{"compound": "ruthenium", "space_group": "P63/mmc", "system": "cleavage along a (0001) plane doped with Zr at Ru sites, Zr areal density 3.95 nm⁻², i.e. 1 per 4 in-plane primitive cells, uncharged cell, interlayer spacing 2.13 Å at the cut", "method": "r²SCAN+rVV10 on r²SCAN geometries", "remark": "not checked against measurements", "rigid ΔW_sep per Zr atom (doped minus pure crystal) [eV]": -0.76, "rigid-block cohesive strength estimated at the separation of maximum traction in r2SCAN [GPa]": 37.7, "relative change in peak traction compared with the pure crystal, estimated at the r2SCAN peak opening [%]": -10.3}